Calculated properties

| Compound | Symmetry | System | Method | Remark | Result |
|---|---|---|---|---|---|
| CoCuSn2 | P-6m2, hexagonal | V_Co^0, 32 atoms per supercell | HSE06 | - | DOS within ~0.4 eV of E_F 0.434 states/eV per atom |
| Pb5SSe2Te2(100) surface | Immm, orthorhombic | 8.8 Å slab | HSE06 | - | E_vac − E_CBM 3.58 eV |
| NaCa3Bi2H | Immm, orthorhombic | - | PBEsol | - | formation energy -0.78 eV atom⁻¹ |
| L10 PtHg(110) surface | - | 8.4 Å slab | r2SCAN+rVV10 | - | DOS within ~0.2 eV of E_F 0.350 states/eV per atom |
| Ca5MgSe6 | P-62m | - | MS1 | - | hole effective mass (harmonic mean over directions) 0.494 m_0 |
| TiV2MoO6 | R3, rhombohedral | Nb_Ti, sublattice concentration 1/4 | r2SCAN | doubtful | calculated maximum gap around the Fermi energy 0.464 eV; calculated energy gap between occupied and unoccupied states 0.000 eV |
| Zr2PtGe | - | (010) slab, thickness ≈ 8 Å, indices referred to the ordered cell | PBEsol | - | calculated energy band gap 0.00 eV |
| ZrTa2MoS8 | Pmm2 | neutral S vacancy (next to 2 Mo and 1 Ta), 24-atom cell | r2SCAN+rVV10 | - | spin polarization near the Fermi level 9.56 %; largest local spin magnetic moment μ_spin 0.381 μ_B |
| TiTaNiAu(110) surface | P4mm, tetragonal | 6.7 Å slab | HSE06 | doubtful: it includes the strain energy of another functional's geometry | surface energy per unit area 2.16 J/m2 |
| RuAl8 | - | (100) film, about 13 Å thick ({110} on the underlying cubic axes), with Co for the outermost Al | HSE06 | - | net magnetization 0.47 μ_B/atom |
| La4YCu5 | P4/mmm | - | PBEsol | - | DOS within ~0.2 eV of E_F 0.964 states/eV per atom |
| La4HfTi2O12 | R-3, rhombohedral | - | HSE06 | - | calculated energy band gap 5.06 eV |
| Ti2RuNiGe2(110) surface | Pmn2_1, orthorhombic | 9.7 Å slab | PBEsol | - | DOS within ~0.2 eV of E_F 0.734 states/eV per atom |
| TaPt4 | C2/m, monoclinic | - | r2SCAN | - | lattice parameter along the a axis 8.909 Å; length of lattice vector b 3.925 Å; c lattice constant 6.300 Å |
| Pd5Cu4(101) surface | I4/mmm, tetragonal | 6.7 Å slab | PBEsol | - | work function 5.01 eV |
| Cs2SnBrI3 | Immm | - | r2SCAN+D3(BJ) | - | CBM effective mass 0.15 m_0 |
| MgHgZnCdS4 | Cm, monoclinic | - | r2SCAN | doubtful: it includes the strain energy of another functional's geometry | enthalpy of mixing ΔH_mix from the Cm end members Hg2ZnCdS4 and Mg2ZnCdS4 -3.165 meV/atom |
| Pt2Sn3(11-20) surface | R-3c, rhombohedral | 10.2 Å slab | HISS | doubtful: it includes the strain energy of another functional's geometry | surface energy per unit area 1.06 J/m2 |
| CoSn4(001) surface | I4_1/acd, tetragonal | 5.8 Å slab | LDA | doubtful: it includes the strain energy of another functional's geometry | surface energy per unit area 0.63 J/m2 |
| V3W2Mo3(100) surface | Immm, orthorhombic | 4.6 Å slab | r2SCAN | - | DOS within ~0.2 eV of E_F 1.163 states/eV per atom |
| InGa3PAs3(010) surface | P1, triclinic | 4.0 Å slab | HSE06 | - | average nearest-neighbor distance 2.383 Å; film thickness (nucleus to nucleus) 2.699 Å; shortest interatomic distance 2.292 Å |
| NaCuC2 | P4/mmm, tetragonal | - | PBEsol | doubtful | hole effective mass (harmonic mean over directions) 1.585 m_0 |
| Mg3RhCu2 | P-3m1, trigonal | Mg_Cu^0, 36 atoms per supercell | r2SCAN | - | DOS within ~0.4 eV of E_F 0.391 states/eV per atom |
| Sr6Hf6HO17 | I422, tetragonal | - | r2SCAN+rVV10 | doubtful: the moment doesn't fit the electron count, so bands are partly filled on this k-mesh | largest local spin magnetic moment μ_spin 0.059 μ_B |
| Mo3Se3I | R-3, rhombohedral | V_I^0, 28-atom simulation cell, with respect to the elemental phases | HSE06 | doubtful: it includes the strain energy of another functional's geometry | E_f 2.51 eV |
| NbW2S3Te3 | Cm | sheet, 1 layer | r2SCAN | doubtful: it includes the strain energy of another functional's geometry | formation energy -0.59 eV atom⁻¹ |
| MnAgAl2(110) surface | P4/mmm, tetragonal | 5.9 Å slab | LDA | - | calculated energy band gap 0.00 eV |
| UCo2Si2 | Fmmm, orthorhombic | H_i^0, 30-atom simulation cell, with respect to the elemental phases | r2SCAN | doubtful | E_f 0.08 eV |
| TaNbW2(110) surface | P4/mmm, tetragonal | 9.1 Å slab | PBEsol | - | calculated energy band gap 0.00 eV |
| CaAu2GaAl(100) surface | P4/nmm, tetragonal | 4.3 Å slab | HSE06 | - | work function 3.81 eV |
| MnIr2Co(100) surface | I-4m2, tetragonal | 5.5 Å slab | r2SCAN | - | net magnetization 1.45 μ_B/atom |
| Y2Sc3In3N8 | Cmm2, orthorhombic | V_N^0 (next to 1 In, 3 Sc and 2 Y), 32-atom simulation cell, with respect to the elemental phases | PET-OMat-S (machine-learned potential) | - | E_f 2.76 eV |